First-principles data

formula  space group  functional  E$_{form}$ [eV atom⁻¹]
Hf$_{3}$N  #167  PET-OMAD-S (machine-learned potential)  -1.07